Calculated properties

- Co3 Pd1 Pt1 (space group #160), spins alternating (11-20) planes: r2SCAN+rVV10 density of states N(E) averaged over approximately EF ± 0.4 eV 0.953 states/eV per atom, highest spin moment of any atom 2.011 μ_B